DFT results

Formula	Space group	System	Method	Remark	Result
pseudocubic Si$_{3}$P$_{4}$	No. 215	-	LDA	doubtful: the gap is so narrow that the bands may be inverted	hole conductivity effective mass (directional harmonic mean) 0.292 m_e
Ba$_{6}$SeTe$_{3}$S$_{2}$	No. 5	-	PET-MAD-S 1.6 (machine-learned potential)	-	minimum optical phonon frequency ω$_{min}$ at the Γ point (imaginary modes negative) 48.77 1/cm
ordered Sr$_{0.5}$Ca$_{0.5}$PbTe$_{0.5}$S$_{1.5}$	No. 6	on the lattice of SrCaSn2TeS3	r²SCAN	-	static k value 23.1
GaAl$_{4}$N$_{2}$As$_{3}$	No. 160	-0.75% biaxial strain in the (0001) plane	PET-MAD-S 1.6 (machine-learned potential)	without LO-TO splitting	highest phonon wavenumber at q = 0 (without LO–TO splitting) 729 1/cm